## rhodium nickel silicide Rh4NiSi2 (R-3m), neutral missing rhodium atom (5-fold site), simulation box of 28 atoms
HSE06 results
density of electronic states g(E) within roughly 0.4 eV on either side of the Fermi level: 0.480 states/eV per atom

## magnesium lead sulfide MgPb2S3 (Immm)
PBEsol results
bulk modulus B_0: 63 GPa

## Sn5Ge2Si5 (P3m1), neutral Ge-on-Sn antisite (site 4 of 5), 36-atom cell, from the pure elements
PET-OMat-S (machine-learned potential) results
E_f: -0.15 eV

## vanadium ruthenium telluride VRuTe3 (R-3)
BEEF-vdW results
density of electronic states g(E) within roughly 0.4 eV on either side of the Fermi level: 0.779 states/eV per atom
spin polarisation of the electronic states near the Fermi level: 39.93 %
maximum local spin moment: 2.091 Bohr magnetons